Computed values

formula, space group, case, theory, remark, result, experiment
AlO4Ta, "P-4m2, No. 115", -, r2SCAN, doubtful: it includes the strain energy of another functional's geometry, formation energy from the elements -3.01 eV atom⁻¹, -
LaFeO3, Pm-3m, at 20 GPa, PBEsol, -, a-axis lattice constant 3.702 angstrom; density 7.948 g cm⁻³; average nearest-neighbor distance 2.004 angstrom; ⟨d⟩ from the La site to its 12 NNs 2.617 angstrom, "LaFeO3 (perovskite, Pnma) at ambient pressure: density = 6.631 g/cm³ (from unit-cell volume)"
LaLuO3, "P3m1, No. 156", -, SevenNet-l3i5 (machine-learned potential), -, elastic stiffness constant C11 191.6 GPa; elastic stiffness constant C12 141.0 GPa; elastic stiffness constant C13 75.97 GPa; elastic stiffness constant C33 140.1 GPa; elastic stiffness constant C44 56.08 GPa, -
AgHgPS3, "Cc, No. 9", -, PET-OMAD-S (machine-learned potential), -, VRH shear modulus G 15.61 GPa; Hill-averaged Young's modulus 41.02 GPa; Voigt-Reuss-Hill Poisson ratio ν_VRH 0.314; longitudinal sound speed in the polycrystalline material 3.164 km/s; transverse acoustic velocity vT in polycrystalline form 1.649 km/s; Debye temperature from elastic wave velocities 199.1 K, -
ordered Sc0.75Ga0.25N, "C2/m, No. 12", -, revPBE, -, conduction-band effective mass 0.33 m₀, -
Au2Cu2In3Sn, "Pmm2, No. 25", -, PBE, -, formation energy from the elements -0.09 eV atom⁻¹, -
Al2O6PbSn, "P-3m1, No. 164", -, PBE+D3(BJ), -, density 6.462 g cm⁻³; average nearest-neighbor distance 1.945 angstrom; a-axis lattice constant 3.425 angstrom; lattice parameter c 12.03 angstrom; ⟨d⟩ from the Sn site to its 6 NNs 2.144 angstrom, -
VFeSb, F-43m, -, LDA, -, lowest optical-branch frequency at the BZ center (negative for an imaginary mode) 227.4 cm^-1, -
InN4Sc2Y, "R3m, No. 160", -, r2SCAN, -, calculated energy band gap 1.13 eV, -
Li2MnO8V3, "P63mc, No. 186", -, PBEsol, -, highest spin magnetic moment among all atomic sites 4.059 μ_B, -
fcc Cu, -, -, rSCAN, -, average DOS within approximately ±0.2 eV of the Fermi level 0.284 states/eV per atom; mean Fermi velocity ⟨vF⟩ 11.66 10⁵ m/s, -
MgZnIn4O8, F-43m, -, PW91, -, formation energy from the elements -1.74 eV atom⁻¹, -
Y4P2Te3, P-43m, -, PBE, -, formation energy from the elements -0.82 eV atom⁻¹, -
Bi2GaTl, "P3m1, No. 156", -, PBEsol, -, average DOS within approximately ±0.2 eV of the Fermi level 0.212 states/eV per atom, -
As3Fe2O12V, "Cmm2, No. 35", -, PBE+U, -, highest spin magnetic moment among all atomic sites 4.290 μ_B, -
CaF2-type CoSi2, -, uniaxially strained by +1% along [111], PBE, -, calculated energy band gap 0.00 eV, -